Calculated properties

r2SCAN with a full core hole predicts that an O atom (neighbours Ga at 1.83 Å (which has 4 O), Zn at 1.92 Å (4 O), Zn at 2.01 Å (4 O)) in amorphous GaZnO_x (Ga/Zn = 1/5) (defect-free, quenched sample 5, 1 eV broadening, energy scale calibrated to ZnO's measured peak) (remark: such values missed their lab check; a learned potential made the glass) has an O K-edge absorption threshold (taken at a cross-section of 0.25 Mb) of 531.99 eV, a centroid energy of the O K-edge absorption spectrum between 528 and 548 eV of 538.48 eV, an O K-edge XANES peak energy (peak 1 of 2) of 536.4 eV and an O K-edge photoabsorption peak location (no. 2 of 2) of 541.9 eV.
r2SCAN with half a core hole gives an O atom (neighbours Ga at 1.81 Å (which has 4 O), Ga at 1.87 Å (4 O), In at 2.20 Å (6 O)) in amorphous InGaO_x (In/Ga = 1/2) (defect-free, quenched sample 6, 1 eV broadening, energy scale calibrated to ZnO's measured peak) (remark: such values missed their lab check; a learned potential made the glass) an O K-edge absorption threshold (taken at a cross-section of 0.25 Mb) of 532.67 eV, a centroid energy of the O K-edge absorption spectrum between 528 and 548 eV of 538.79 eV and an O K-edge XAS peak position (only peak) of 536.1 eV.